[r2SCAN] CaO3(010) surface in Aea2, 9.1 Å thick film: electron affinity (EA) = 2.32 eV